First-principles data

BN, freestanding sheet / r2SCAN meta-GGA / VBM depth below vacuum: 6.04 eV
Bi3SbSe3Te3 in Pm, sheet, 2 layers / PBE+D3 (remark: doubtful) / VBM depth below vacuum: 5.48 eV
InAlSb2 in R3m, (11-20) surface, 11.4 Å film / DFT-LDA / VBM depth below vacuum: 4.92 eV
rhombohedral SSeW in R3m, freestanding sheet, 2-layer / r2SCAN meta-GGA (remark: doubtful) / VBM depth below vacuum: 4.50 eV
monoclinic HfS2Se2Ti in Pm, freestanding sheet, 3-layer / r2SCAN+rVV10 / VBM depth below vacuum: 5.67 eV
monoclinic STeW in Cm, freestanding sheet, 2-layer / r2SCAN+rVV10 (remark: doubtful) / VBM depth below vacuum: 4.44 eV
rhombohedral Al2CS in R-3m, (11-20) face, 6.4 Å slab / DFT (PBEsol) / VBM depth below vacuum: 4.73 eV
rhombohedral GeI2LaY in R3m, freestanding sheet, 1L nanosheet / DFT (PBE) (remark: doubtful) / VBM depth below vacuum: 4.61 eV
ScPdSb, (110) film, about 9 Å thick (on the ordered crystal's own axes) / HSE06 hybrid DFT / VBM depth below vacuum: 3.89 eV
monoclinic GaIn3N4 in Cm, (0 1 0) face, 6.9 Å slab / DFT (PBEsol) / VBM depth below vacuum: 5.48 eV
MoSSe3Te2W2, freestanding sheet / PBE+rVV10L (remark: doubtful) / VBM depth below vacuum: 4.96 eV
trigonal GeSi2 in P3m1, (11-20) face, 7.9 Å film with H-terminated surfaces / r2SCAN meta-GGA / VBM depth below vacuum: 4.82 eV